CdSn₂Se₃ (No. 139) by hybrid DFT (HSE06) → DOS within ~0.2 eV of EF 0.044 states/eV per atom
Hf2TaW6 (C2/m), on the lattice of Ti2TaW6 by WC → DOS within ~0.2 eV of EF 0.691 states/eV per atom
RbIrSbO6 (P312), +1.8% shear strain between [11-20] and [0001] by N12 → DOS within ~0.2 eV of EF 0.434 states/eV per atom, degree of spin polarisation around EF 48.89 %, largest on-site spin moment 1.254 μ_B, strain energy 0.185 meV atom⁻¹, σ_shear 0.202 GPa
Sn₂PbBi₂ (No. 139) by DFT (r2SCAN) → DOS within ~0.2 eV of EF 0.473 states/eV per atom
FeAl₂B₂ (No. 127) by MGGAC → DOS within ~0.2 eV of EF 0.297 states/eV per atom, degree of spin polarisation around EF 32.35 %, largest on-site spin moment 0.455 μ_B
ZnSnBi₂ (No. 59) by hybrid DFT (HSE06) → DOS within ~0.2 eV of EF 0.382 states/eV per atom
Ca₃Y (No. 65), at 2 GPa by GAM → DOS within ~0.2 eV of EF 1.747 states/eV per atom, Fermi-surface average of vF 1.786 10⁵ m/s
Ca₂LaIr (No. 63) by hybrid DFT (HSE06) → DOS within ~0.2 eV of EF 0.457 states/eV per atom
NiRuF₆ (No. 149) by optPBE-vdW → DOS within ~0.2 eV of EF 0.617 states/eV per atom, degree of spin polarisation around EF -99.94 %, largest on-site spin moment 1.678 μ_B
MgY2Ag (Amm2) by hybrid DFT (HSE06) → DOS within ~0.2 eV of EF 1.029 states/eV per atom, Fermi-surface average of vF 3.536 10⁵ m/s
CoAl₅ (No. 123) by hybrid DFT (HSE06) → DOS within ~0.2 eV of EF 0.274 states/eV per atom
Mn₂CoPt₂Pd₃ (No. 38) by DFT (r2SCAN) → DOS within ~0.2 eV of EF 0.497 states/eV per atom, degree of spin polarisation around EF -25.90 %, largest on-site spin moment 4.053 μ_B